{"formula": "Mn2 Pb1 Sr2", "sg": "Pbam", "xc": "DFT (PBE)", "largest local magnetic moment (spin contribution) [μ_B]": 3.670}
{"formula": "Br4 Co1 Ni1", "case": "two-dimensional crystal, isotropic in-plane strain of +2.25%", "xc": "DFT (r2SCAN)", "largest local magnetic moment (spin contribution) [μ_B]": 2.597}